Calculated properties

## monoclinic HfO2, Cu-Ca pair (Cu_i–Ca_Hf), charge-state-specific ground-state geometry
r2SCAN results
remark: the supercell may bias an open shell's anisotropy; not checked against measurements
lowest principal value of the elastic dipole (positive if it expands the crystal) (charge 0): 8.9 eV
middle principal value of the elastic dipole (positive if it expands the crystal) (charge 0): 14.5 eV
highest principal value of the elastic dipole (positive if it expands the crystal) (charge 0): 21.2 eV